r2SCAN+U gives the silver copper platinum oxide AgCuPtO4 (Imma, no. 74) a mean atomic volume of 12 Å³/atom.
r2SCAN+rVV10 predicts that C10H14F3NO3S (P21) has a N 2p PDOS per atom integrated over occupied states of 3.8, a DOS-weighted average of E − E_VBM over occupied N 2p states of -4.82 eV, a S 3p PDOS per atom integrated over occupied states of 2.6, a DOS-weighted average of E − E_VBM over occupied S 3p states of -4.81 eV, a F 2p PDOS per atom integrated over occupied states of 5.1 and a DOS-weighted average of E − E_VBM over occupied F 2p states of -6.75 eV.
DFT (r2SCAN) gives the La-Sn compound LaSn2 (Cmmm, no. 65) a Sn 5p PDOS per atom integrated over occupied states of 2.5 and a tin 5p band centre (filled states only, Fermi level at zero) of -1.98 eV.
r2SCAN+U predicts that RbBe2UCl8 (R-3) has an electron DOS mass mde of 19 m0, an effective conduction band density of states (300 K) of 2.1e+21 cm⁻³, an energy separation to the next conduction band of the same spin of 0.01 eV, a ΔE from CBM to opposite-spin CBM of 0.72 eV, a valence-band density-of-states effective mass of 29 m0 and an effective density of states for holes at T = 300 K of 3.9e+21 cm⁻³.
DFT (r2SCAN) predicts that LiCl·H2O (Cmcm, no. 63) has a B0 of 30 GPa.
DFT (r2SCAN) predicts that the radium neptunium oxide RaNpO3 (Imma, no. 74) has a calculated Eg of 1.7 eV.
DFT (r2SCAN) gives ordered Ta0.5Nb2.5Ru (I4/mmm, no. 139) an average Bader volume of Ta of 17.2 Å^3, an average Bader volume of Nb of 15.3 Å^3 and an average Bader volume of Ru of 20.1 Å^3.
DFT (r2SCAN) predicts that the terbium erbium tungsten nitride TbErW2N6 (C2/c, no. 15) has an electron mass 16° off the [10−1] direction of 1.1 m0, a b-axis electron effective mass of 1.4 m0 and an electron mass 17° off the [101] direction of 3.7 m0.